SmSF (space group P4/nmm, tetragonal) / r2SCAN+SOC / intrinsic σ/τ at 900 K: 0.00038 ×10¹⁸ per Ω m s
wurtzite indium mononitride / r2SCAN / average phonon frequency: 333 1/cm / Debye temperature θ_D from the average phonon frequency: 639 K / largest frequency gap in the phonon band structure: 211 1/cm / ZPVE: 62.0 meV atom⁻¹ / c_V(298 K): 0.301 J g⁻¹ K⁻¹; vs lab value: Debye temperature 660 K (wurtzite, calorimetric, calorimetry)
Ba2CdWO6 (space group C2/m, monoclinic) / HSE06 / ε_∞: 4.23 / optical index n: 2.06 / optical anisotropy Δn: 0.007 / normal-incidence reflectance below the band gap: 0.119 / high-frequency polarizability α_∞: 18.1 Å³ per formula unit
ordered Ba0.25Sr0.75O (space group Cmmm, orthorhombic) / r2SCAN / root-mean-square displacement of barium atoms along a at 298 K: 0.083 angstrom / r.m.s. amplitude of vibration of barium parallel to the b axis at 298 K: 0.082 angstrom / rms displacement of Ba along c at 298 K: 0.083 angstrom / root-mean-square displacement of strontium atoms along a at 298 K: 0.082 angstrom / r.m.s. amplitude of vibration of strontium parallel to the b axis at 298 K: 0.083 angstrom / rms displacement of Sr along c at 298 K: 0.082 angstrom